First-principles data

pseudomorphic V on Pt(100) / RPBE (remark: the same calculation in r2SCAN+rVV10 missed its lab check on wetting; a layer relaxed to another structure in this method) / energy per atom to add monolayer 2 from the unstrained bulk metal: -0.11 eV / energy per atom to add monolayer 3 from the unstrained bulk metal: 0.04 eV
tetragonal (P42/nmc) Hf₀.₅Zr₀.₅O₂ doped with 25 at.% Ge (cation basis), stress-free, one quasi-random Hf12Zr12Ge8O64 cell / r2SCAN+rVV10 (remark: the tetragonal cell is distorted, and is tetragonal only on average) / effective coordination number of Ge: 4.7 / mean bond length of Ge: 1.851 Å / effective coordination number of Hf: 6.1 / mean bond length of Hf: 2.104 Å / effective coordination number of Zr: 6.2 / mean bond length of Zr: 2.124 Å
atomic Cl adsorbed on fluorinated rutile GeO2(110), with 5.6 terminal F and 5.6 bridging F per nm², coverage 0.93 per nm² / r2SCAN+rVV10 / net Bader charge on the adsorbate: 0.00 e / vacuum level shift on adsorption: 0.03 eV / magnitude of the adsorbate's Hirshfeld spin moment: 0.96 μB
a-HfO₂ with an OH site density of 6.7 sites/nm², reaction O-H* + Hf(NMe2)4 → O-Hf(NMe2)3* + HNMe2 (Hf(NMe2)4 = tetrakis(dimethylamido)hafnium) at a full inhibitor layer of 1,2,4-triazole (bound by triazole + OH* → C2H2N3* + H2O; 4.2 per nm²), 1.19 nm² cell, gas at 10 Pa / transition-state theory on ωB97M-V//r2SCAN+rVV10 (remark: not checked against measurements; one patch of a glass that a learned potential made; with estimated vibrations) / log10 of the rate constant of the reaction from the adsorbed state in s⁻¹ (250 °C): -1.3